Calculated properties

HISS run on ScNi4Cd in F-43m, No. 216 finished: calculated energy band gap = 0.00 eV
HSE run on La3SnO in Pm-3m, No. 221, under biaxial strain of +1.6% in the (001) plane finished: density of states within about 0.2 eV of the Fermi energy = 0.787 states/eV per atom, E_strained − E_unstrained = 5.246 meV/atom, mean in-plane stress σ_∥ (positive = tensile) = 2.043 GPa